Simulation summary

r²SCAN gives interstitial H near the interface of HfO2 on In-terminated InP(001) (1.5 Å into the InP from interface 2, the lower cation-terminated (001) face of InP against HfO2, bonded to 1 P at charge +1, bonded to 1 P at charge -1, Fermi level at the VBM of InP, against H2 molecules) (remark: one site in one model; a charge may be bound only by the small cell; not checked against measurements) a defect formation energy E_f for q = 0 of 0.74 eV.